- YInSi2O7 (C2): PBE average electron effective mass 0.47 m_e
- Al6As5P (Cm): PBE (remark: doubtful) average electron effective mass 0.32 m_e
- Bi3SbPO4Cl (Cm): PBE average electron effective mass 0.35 m_e
- Li3Cl2I (I4/mmm): PBEsol average electron effective mass 0.43 m_e
- MgH2MoO5 (P-1): PBE (remark: doubtful) average electron effective mass 3.63 m_e
- SbAs7S12 (Pm): LDA average electron effective mass 0.36 m_e
- TiBrCl3 (P1): r2SCAN (remark: doubtful) average electron effective mass 5.05 m_e
- MoTeSe (C2/m): LDA (remark: doubtful) average electron effective mass 0.58 m_e
- GeSb2SeTe3 (R3m): LDA (remark: doubtful: the gap is so narrow that the bands may be inverted) average electron effective mass 0.14 m_e
- Al3Ga5InSb3As6 (P31m): r2SCAN average electron effective mass 0.07 m_e
- CaSc2CO2 (I4/mmm): r2SCAN (remark: doubtful) average electron effective mass 0.32 m_e
- δ-GaSe, sheet, 2 layers: rev-vdW-DF2 average electron effective mass 0.13 m_e
- Ta3NbN4 (C2): r2SCAN (remark: doubtful) average electron effective mass 0.51 m_e
- CdSrF4 (P4/mmm): PBEsol average electron effective mass 0.49 m_e
- Mo2S3Se (Cm): rev-vdW-DF2 (remark: doubtful) average electron effective mass 0.63 m_e
- ordered Al0.75In0.25P0.5Sb0.5 (Fmm2): LDA average electron effective mass 0.16 m_e